Computed values

Compound & System & Functional & Remark & Surface energy γ (mean of both faces, relative to the equally strained crystal) [J/m2] & Relative energy (unstrained monoclinic P21/c bulk taken as zero) [meV per cation] & Excess energy of the equally strained parent bulk over the zero-strain bulk monoclinic polymorph (P21/c) [meV per cation] & abs. face-to-face vacuum-level offset [eV] \\
\hline
unsupported (110) nanosheet comprising 8 cationic layers of orthorhombic Pca21-ZrO₂ & polar axis c, at +1.5% biaxial strain, bare & PBEsol on r²SCAN+rVV10 geometries & not checked against measurements & 1.46 & 512.4 & 76.8 & 0.00 \\